Formula & Symmetry & System & Theory & Result \\
\hline
Ni$_3$PdGeSi$_3$ & Pm & - & r²SCAN & average DOS within approximately ±0.4 eV of the Fermi level 0.293 states/eV per atom \\
θ-Ga$_2$Cu & - & Si dopant on a Ga site (Si$_{Ga}$), doped with 25% silicon & HSE06 & average DOS within approximately ±0.4 eV of the Fermi level 0.204 states/eV per atom \\
SnAlGa$_5$ & P4/mmm & - & HSE06 & average DOS within approximately ±0.4 eV of the Fermi level 0.333 states/eV per atom \\
ordered Sr$_2$Sb$_{0.5}$As$_{0.5}$ & P4/mmm & Ca dopant on a Sr site (Ca$_{Sr}$), 1/16 substitution & r²SCAN-L & average DOS within approximately ±0.4 eV of the Fermi level 0.499 states/eV per atom \\
Zr$_4$PN$_2$ & Cmcm & O dopant on a N site (O$_{N}$), 1/8 substitution & r²SCAN & average DOS within approximately ±0.4 eV of the Fermi level 0.450 states/eV per atom \\
NbS & P-3m1 & Zr substituting for Nb, 1 in 18 & GFN1-xTB (tight binding) & average DOS within approximately ±0.4 eV of the Fermi level 1.707 states/eV per atom \\
ScRh4 & C2/m & Lu substituting for Sc, 1 in 6 & r²SCAN & average DOS within approximately ±0.4 eV of the Fermi level 0.994 states/eV per atom \\
ZnNi$_6$Mn & P4/mmm & - & PBEsol & average DOS within approximately ±0.4 eV of the Fermi level 1.191 states/eV per atom; electron spin polarization in an energy window around E$_F$ -3.19 %; maximum site-projected spin moment 2.932 μ_B \\
Hf2Au8Zn & C2/m & neutral Zn interstitial, 33-atom cell & r²SCAN & average DOS within approximately ±0.4 eV of the Fermi level 0.329 states/eV per atom \\
InPdTi$_6$ & Pm$\bar{3}$ & - & HSE06 & average DOS within approximately ±0.4 eV of the Fermi level 0.715 states/eV per atom \\
Hf$_2$Ti$_5$C$_2$N$_5$ & P$\bar{1}$ & neutral missing N atom (v$_{N}$) (next to 3 Hf and 3 Ti), 28 atoms/cell & HSE06 & average DOS within approximately ±0.4 eV of the Fermi level 0.269 states/eV per atom \\
ordered Y$_2$AgIn$_{0.5}$Ga$_{0.5}$ & R$\bar{3}$m & neutral Ga-on-Y antisite defect (Ga$_{Y}$) (14-fold site), 32 atoms/cell & LDA & average DOS within approximately ±0.4 eV of the Fermi level 0.735 states/eV per atom \\
GaAu$_4$La$_2$Si$_3$ & P$\bar{4}$m2 & Pb dopant on a Si site (Pb$_{Si}$) (4-fold site), 1/12 substitution & MS-PBEl & average DOS within approximately ±0.4 eV of the Fermi level 0.351 states/eV per atom \\
RhLaSi$_2$ & P2$_1$/m & neutral missing Si atom (v$_{Si}$) (6-fold site), 32 atoms/cell & r²SCAN+rVV10 & average DOS within approximately ±0.4 eV of the Fermi level 0.446 states/eV per atom \\
Ba3Mg2Cd2Au4 & Imm2 & - & v2-sregTM & average DOS within approximately ±0.4 eV of the Fermi level 0.543 states/eV per atom \\
cadmium(II) oxide & Fm$\bar{3}$m & Se dopant on a Cd site (Se$_{Cd}$), 1/16 substitution & LDA & average DOS within approximately ±0.4 eV of the Fermi level 0.070 states/eV per atom \\